We ran r2SCAN meta-GGA on Ti2CuSi2 (20-1) (C2/m, No. 12) and found that its work function is 4.52 eV.
When the (102) face of MnSi2 (manganese disilicide) (P4/mmm, No. 123) is calculated with r2SCAN meta-GGA, the work function is 4.57 eV.
We ran r2SCAN meta-GGA on V3AsTe3 (10-10) (P63/m, No. 176) and found that its work function is 5.25 eV.
We ran r2SCAN meta-GGA on Hf5Al3N (21-30) (P63/mcm, No. 193) and found that its work function is 4.19 eV.